{"formula": "In2SeS", "sg": "R3m", "xc": "GW (G0W0 from PBEsol)", "theoretical energy band gap [eV]": 1.13}
{"formula": "BiHgCa", "sg": "F-43m", "case": "keeping the CaAuBi lattice", "xc": "PBEsol", "theoretical energy band gap [eV]": 0.00}